Simulation summary

Q: What does HSE06 give for Cu(Si) in zinc-blende Si0.5Ge0.5 (an ordered alloy, charge -2, spin 1/2, about Cs symmetry, nucleus: Ge with 1 Cu at 2.36 Å and 3 Si at 2.38 to 2.41 Å, with the most spin) (remark: the isotropic part lacks core polarization)?
A: The isotropic hyperfine coupling A_iso of the ⁷³Ge nucleus is -99.7 MHz and the anisotropic ⁷³Ge hyperfine coupling constant b (A∥ = a + 2b) is -11.0 MHz.

Task: estimate the HSE06 result for the V(Ge)–V(O) complex in rutile GeO2 (charge -1, spin 1/2, about Cs symmetry, nucleus: Ge with 6 O at 1.87 to 1.95 Å, 3.36 Å from the atom with the most spin) (remark: the isotropic part lacks core polarization).
Answer: isotropic hyperfine coupling A_iso of the ⁷³Ge nucleus 0.59 MHz and anisotropic ⁷³Ge hyperfine coupling constant b (A∥ = a + 2b) -0.06 MHz